Computed values

* ZrGe$_{3}$ (Cmcm), (001) face, film 9.6 angstroms in thickness: DFT-r2SCAN surface energy 1.06 J/m²